Formula; Symmetry; Case; Method; Remark; Result
Ag2Pt3Pd3; P2/m, monoclinic; -; EAM (force field); -; "Hill shear modulus 52.93 GPa; Young's modulus (Voigt–Reuss–Hill average) 145.5 GPa; maximum zone-centre phonon frequency ω_max of the modelled cell 219.1 cm-1; mixing enthalpy with respect to R-3m Pt3Ag and R-3m Pd3Ag 27.46 meV/atom; Poisson's ratio (Hill) 0.375; longitudinal wave speed cL in a polycrystal 4.144 km s⁻¹"
Ba2SrPbSe4; P2/m; +2.25% biaxial strain in the (001) plane, other dimensions held; GGA-PBEsol; -; "lowest zone-centre optic mode frequency (negative when imaginary) 29.64 cm-1; orientationally averaged electronic relative permittivity εr,∞ 6.773; polarization-averaged long-wavelength refractive index 2.603"
GaCuBeSe3; Cm, monoclinic; -; PBE0; -; calculated VBM–CBM gap 2.5 eV
Ba4O3; P-43m; +1.2% biaxial strain in the (111) plane; r2SCAN meta-GGA; -; lowest zone-centre optic mode frequency (negative when imaginary) 75.14 cm-1
Al2YN3; Imm2, orthorhombic; -; HSE06 hybrid DFT; -; calculated VBM–CBM gap 3.0 eV
AlAu3Pd4; I4/mmm, tetragonal; -; PET-OMat-S (machine-learned potential); -; volume per atom 16 A^3/atom
ZnHg2SnTe4; P3m1, trigonal; -; GW (G0W0 from HSE06); doubtful; calculated minimum direct band gap 0.696 eV
HfAgInSn; Pmmm; -; r2SCAN meta-GGA; -; "electronic DOS in a window of about ±0.2 eV centered on the Fermi energy 0.378 states/eV per atom; average Fermi velocity 6.850 10⁵ m/s; directionally averaged bare plasma frequency 5.609 eV; orientationally averaged ρλ figure of merit 13.39 10⁻¹⁶ Ω m²"